Computed values

Within r2SCAN+D3(BJ)-ATM, Sc$_{4}$In$_{2}$O (I4/mmm) is found to have a density of states within about 0.2 eV of the Fermi level of 0.466 states/eV per atom. The (10-10) surface of SmOs2 (P63/mmc) (4.6 Å film) was studied in PBEsol, where its density of states within about 0.2 eV of the Fermi level equals 4.367 states/eV per atom, its spin polarisation near the Fermi level equals 73.10 % and its largest spin moment on one atom equals 5.574 μB.